First-principles data

Q: What does PBEsol+D3 give for F at the O position (FO) (site 2 of 4) in triclinic CaSbO4 [P-1, #2] (1 in 16)?
A: The total spin moment per cell is 1 μ_B and the largest local magnetic moment (spin contribution) is 0.272 μ_B.